| crystal | symmetry | system | functional | remark | result |
|---|---|---|---|---|---|
| Mo2AlC | R3m | - | LDA | - | average DOS within approximately ±0.4 eV of the Fermi level 0.590 states/eV per atom |
| TiTa3V8 | P3m1 | neutral vanadium-on-Ta antisite defect (next to 3 Ta, 1 Ti and 12 V), calculated in a cell of 36 atoms | HSE06 | - | average DOS within approximately ±0.4 eV of the Fermi level 0.994 states/eV per atom |
| Mn3B4 | Immm | - | N12 | - | net magnetization 0.76 μB per atom |
| Ta5Rh4Pt | P4/mmm | (110) surface, 8.0 Å film | HSE06 | doubtful: it includes the strain energy of another functional's geometry | surface energy γ 2.90 J/m² |
| BaVS3 | C222_1 | (110) face, 11.4 Å thin film | PBEsol | - | surface energy γ 0.33 J/m² |
| In4S2Se3Te | Pm | sheet, 2 layers | rVV10 | doubtful | WF 5.88 eV |
| Y4Ga3Au | Cm | - | PET-OMAD-S (machine-learned potential) | - | incompressibility 69 GPa |
| PbMn2Cl6 | P-31m | (11-20) surface, 12.9 Å film | EV93 | - | maximum local spin moment 4.492 Bohr magnetons |
| In2Al5P3As4 | R3m | substitutional Sn impurity at the P site (next to 4 Al), 1 in every 9 substituted | PBEsol | doubtful: it relaxed to a cell whose proportions differ from the given one's by over 8% | energy of substitution 2.37 eV |
| CaLa5 | P4/mmm | substitutional Zr impurity at the Ca site, 1 in every 4 substituted | SevenNet-l3i5 (machine-learned potential) | - | energy of substitution 0.84 eV |
| Hf3PtS8 | P2/m | isolated sheet, 2-layer-thick film | TASK | - | conduction band minimum below the vacuum level 4.96 eV |
| AgCu7 | - | (100)-oriented film, around 7 Å in thickness | PBEsol | - | lattice parameter a 3.654 Å; b lattice parameter 14.39 Å; avg. NN distance r_NN 2.485 Å; distance between the outermost atomic planes 5.878 Å |
| K2MgZrS4 | P2/m | - | PET-MAD-S 1.6 (machine-learned potential) | - | incompressibility 51 GPa |
| TiNi4Cu | F-43m | substitutional Mo impurity at the Ti site, 1 in every 4 substituted | r2SCAN+SOC | - | energy of substitution 1.83 eV |
| W6PtNi | P4/mmm | neutral Ni-on-Pt antisite defect, calculated in a cell of 32 atoms | HSE06 | - | average DOS within approximately ±0.4 eV of the Fermi level 0.625 states/eV per atom |
| SnPtS2Se2 | Cm | isolated sheet, 1L nanosheet | HISS | doubtful | conduction band minimum below the vacuum level 4.30 eV |
| wolframite InTaO4 | P2/c | substitutional Ge impurity at the In site, 1 in every 4 substituted | PBEsol | doubtful | total magnetization of the cell 0.484 Bohr magnetons; maximum local spin moment 0.113 Bohr magnetons |
| CaRhSi | P4/nmm | (100) face, 14.3 Å thin film | LDA | doubtful: it includes the strain energy of another functional's geometry | surface energy γ 1.39 J/m² |
| NbV3O8 | C2/m | - | r²SCAN | - | average DOS within approximately ±0.4 eV of the Fermi level 0.291 states/eV per atom; spin polarization P close to the Fermi level 81.14 %; maximum local spin moment 2.094 Bohr magnetons |
| Sr3In4Ge2 | C2/m | (110) face, 17.2 Å thin film | r²SCAN | - | average DOS within approximately ±0.2 eV of the Fermi level 0.168 states/eV per atom |
| CdInSbS | R3m | (11-20) face, 6.6 Å thin film | r²SCAN | - | avg. NN distance r_NN 2.589 Å; distance between the top and bottom atomic planes of the slab 5.254 Å; shortest nearest-neighbor distance 2.466 Å |
| AuCuIn | I4mm | - | r²SCAN | - | volume per atom 17.1 A^3/atom |
| NaNiO2 | Pmmn | (100) face, 8.4 Å thin film | r²SCAN | - | net magnetization 0.40 μB per atom |
| Ca2MgIn3Zn8 | P-4m2 | - | PET-MAD-S 1.6 (machine-learned potential) | - | formation energy per atom -0.17 eV per atom |
| FePd5Au2 | I4/mmm | substitutional Mn impurity at the Fe site, 1 in every 4 substituted | HSE06 | doubtful: the cells may be in different spin or electronic states, so their differences needn't come from the stated change | total magnetization of the cell 0.054 Bohr magnetons |
| TiIrCoSi | F-43m | substitutional Ge impurity at the Si site, 1 in every 8 substituted | r²SCAN | not the ground state | total magnetization of the cell 16 Bohr magnetons; maximum local spin moment 1.660 Bohr magnetons |
| SrMg2Au4Al | R-3m | (10-10) face, 3.9 Å thin film | r²SCAN | - | calculated E_g 0.00 eV |
| pseudobrookite-type Al2TiO5 | - | - | PBEsol+DMFT | - | largest paramagnetic-state d-shell local moment at long times 0.000 Bohr magnetons; max. d-shell μ_inst 1.172 Bohr magnetons |
| BaIrIn2 | R3m | substitutional Sn impurity at the In site (site 2 of 2), 1 in every 16 substituted | LDA | doubtful: it includes the strain energy of another functional's geometry | energy of substitution -0.42 eV |
| kesterite Cu2ZnSnSe4 | I-4 | Ir substituting for Sn, 12.5% Ir | r²SCAN | doubtful: the moment doesn't fit the electron count, so bands are partly filled on this k-mesh | calculated HOMO-LUMO energy gap ΔE_HL 0.000 eV |
| Mo2SeTe3 | P2/m | isolated sheet, 4-layer-thick film | r²SCAN | - | calculated E_g 0.83 eV |
| As2S2Se | P21/c | sheet, 1 layer | HISS | - | calculated minimum direct band gap 3.376 eV; orientationally averaged effective hole mass (harmonic average) 1.255 m_e |